Task: estimate the rev-vdW-DF2 result for the reaction Ru(acac)3(g) + 3/2 CH3OH(g) → Ru(s) + 6 C2H4(g) + 3 CO2(g) + 3/2 HCHO(g) (acac: acetylacetonate) (remark: this method missed its lab check, putting depositions too far uphill).
Answer: reaction energy without zero-point or thermal corrections 4.76 eV, Gibbs free energy of reaction at 200 °C and 1 bar partial pressure of each gas -1.80 eV, Gibbs free energy of reaction at 300 °C and 1 bar partial pressure of each gas -3.02 eV and Gibbs free energy of reaction at 400 °C and 1 bar partial pressure of each gas -4.23 eV

Task: estimate the r²SCAN+rVV10//rev-vdW-DF2 result for the reaction Mo(PhMe)2(g) + 6 CH3CH2OH(g) → Mo(s) + 6 CH3CHO(g) + 7 C2H4(g) (remark: this method missed its lab check, putting depositions too far uphill).
Answer: reaction energy without zero-point or thermal corrections 7.40 eV, Gibbs free energy of reaction at 200 °C and 1 bar partial pressure of each gas 1.42 eV, Gibbs free energy of reaction at 300 °C and 1 bar partial pressure of each gas 0.36 eV and Gibbs free energy of reaction at 400 °C and 1 bar partial pressure of each gas -0.70 eV

Task: estimate the rev-vdW-DF2 result for the reaction 1/2 [RhCl(CO)2]2(g) + HCHO(g) → Rh(s) + 3 CO(g) + 1/2 H2(g) + HCl(g) (remark: this method missed its lab check, putting depositions too far uphill).
Answer: reaction energy without zero-point or thermal corrections 2.01 eV, Gibbs free energy of reaction at 200 °C and 1 bar partial pressure of each gas -0.22 eV, Gibbs free energy of reaction at 300 °C and 1 bar partial pressure of each gas -0.63 eV and Gibbs free energy of reaction at 400 °C and 1 bar partial pressure of each gas -1.03 eV

Q: What does r²SCAN+rVV10//rev-vdW-DF2 give for the overall reaction IrH(CO)₄ (g) + 2 O₂ (g) → Ir (s) + 4 CO₂ (g) + 1/2 H₂ (g) (remark: this method missed its lab check, putting depositions too far uphill)?
A: The reaction energy without zero-point or thermal corrections is -10.13 eV, the Gibbs free energy of reaction at 200 °C and 1 bar partial pressure of each gas is -10.54 eV, the Gibbs free energy of reaction at 300 °C and 1 bar partial pressure of each gas is -10.65 eV and the Gibbs free energy of reaction at 400 °C and 1 bar partial pressure of each gas is -10.75 eV.